First-principles data

Task: estimate the r2SCAN meta-GGA result for Li2Mn3B2O7 (Cc).
Answer: volume 9 Å³/atom

Q: What does r2SCAN meta-GGA give for hexagonal B3 Cr2 Li1 (#194)?
A: The shear modulus is 181 GPa and the Young's modulus is 428 GPa.

Task: estimate the PBEsol against the same mixture result for Ba3CeNiO6 (R-3c) (compare: mixture).
Answer: energy in PBEsol above the mixture of its competing phases 66 meV per atom

Task: estimate the r2SCAN+rVV10 result for trigonal Br2 Co1 Pd1 S2 (#164).
Answer: volume 21 Å³/atom

Q: What does r2SCAN meta-GGA give for K3Mn4O8 (C2/m)?
A: The calculated band gap is 0.9 eV.

Task: estimate the r2SCAN meta-GGA result for monoclinic As2 Ba1 O6 (#15).
Answer: density 4.96 g/cm³, energy above competing phases 10 meV/atom and cohesive energy 4.66 eV/atom

Q: What does HSE06 hybrid DFT give for tetragonal Br1 Cs2 I5 Te1 (#107)?
A: The calculated least direct gap is 2.23 eV.

Q: What does r2SCAN meta-GGA give for cubic Al1 Ti2 V1 (#225)?
A: The shear modulus is 62 GPa and the Young's modulus is 159 GPa.

Q: What does r2SCAN+rVV10 give for orthorhombic Cl3 O1 U1 (#63)?
A: The calculated band gap is 1.3 eV.

Q: What does r2SCAN meta-GGA give for orthorhombic Mn5 O4 (#21)?
A: The volume is 13 Å³/atom.

Q: What does HSEsol give for orthorhombic Na2 Pd1 Sb2 (#63)?
A: The calculated least direct gap is 0.79 eV, the density is 5.02 g/cm³ and the energy above competing phases is 32 meV/atom.

Task: estimate the DD-r2SCANH result for low-cristobalite aluminium phosphate (#20).
Answer: excess of the least direct gap over the band gap by DD-r2SCANH 0.00 eV

Task: estimate the r2SCAN+rVV10 result for monoclinic rubidium tetrabromoaurate (RbAuBr4) (#15).
Answer: density 5.11 g/cm³, energy above competing phases -25 meV/atom and cohesive energy 2.62 eV/atom
As measured, RbAuBr4 (phase not stated) has a density of 4.92 g/cm³ (pycnometry).

Task: estimate the DFT (PBE) result for hexagonal ordered NaI0.25Cl0.75 (#194).
Answer: calculated band gap 4.2 eV

Task: estimate the r2SCAN meta-GGA result for cubic Co2 Mg1 Mn3 Ni2 (#224).
Answer: largest atomic moment 3.32 μB, magnetisation 1.58 T, size of the spin polarisation at Fermi level 55 % and lead of parallel spins over the best other order 89 meV per magnetic atom

Task: estimate the DFT (PBE) result for orthorhombic B2 Cs1 F7 (#44).
Answer: volume 21 Å³/atom

Q: What does r2SCAN+U give for orthorhombic Fe1 H1 Mn1 O4 (#31)?
A: The calculated band gap is 1.7 eV.

Q: What does r2SCAN meta-GGA give for monoclinic Cu1 Li4 O6 Te1 (#12)?
A: The volume is 10 Å³/atom.

Task: estimate the r2SCAN meta-GGA result for rhombohedral Cu1 O2 Ru1 (#166).
Answer: density 7.27 g/cm³, energy above competing phases 141 meV/atom, cohesive energy 4.72 eV/atom and states at Fermi level 0.32 per eV per atom

Q: What does r2SCAN+rVV10 give for triclinic Ba3 H2 O8 Sn2 (#1)?
A: The magnetic moment is 0.0 μB/atom.

Task: estimate the r2SCAN meta-GGA result for tetragonal Fe2 Ni1 Pd1 (#139).
Answer: largest atomic moment 3.11 μB, magnetisation 1.64 T, size of the spin polarisation at Fermi level 57 % and lead of parallel spins over the best other order 131 meV per magnetic atom

Q: What does HSE06 hybrid DFT give for orthorhombic Cl5 La4 Rh1 (#71)?
A: The calculated band gap is 0.0 eV.

Q: What does r2SCAN+U give for GdCdAlTiO6 (Pc) (remark: the magnetic order is undecided)?
A: The magnetic moment is 0.7 μB/atom.

Q: What does r2SCAN meta-GGA give for monoclinic Br1 La1 O4 Se1 (#12)?
A: The electronic permittivity by r2SCAN is 3.36.